Crystal  Space group  Functional  Mean sound velocity (Debye average) [km s⁻¹]  max. P-wave velocity V_P over all directions [km s⁻¹]  Minimum sound velocity over all directions [km s⁻¹]  Polycrystalline acoustic impedance [MRayl]  κ_min (Cahill, 300 K) [W/mK]
GeIr2Se2S  P21  r2SCAN+rVV10  3.53  5.93  2.88  57.6  0.89
SnK₂As₂  Ibam, No. 72  r2SCAN+rVV10  1.66  3.88  0.85  10.8  0.32
SnTiO₄  Cmm2, No. 35  r²SCAN  4.62  8.96  2.76  43.0  1.37
MgCa₃Li₈F₁₆  P4/nmm, No. 129  r²SCAN  4.28  7.72  3.60  19.8  1.37
La₂O₂Te  I4/mmm, No. 139  r²SCAN  2.57  4.92  1.84  27.9  0.59
NbS₂Cl₂  Cmce, No. 64  r2SCAN+rVV10  1.83  5.87  0.77  13.2  0.54
TaNaN₂  R3̄m, No. 166  r²SCAN  3.83  7.43  2.67  48.4  1.19
UAl₂O₆  P3̄1m, No. 162  r²SCAN  4.39  7.90  3.48  50.4  1.38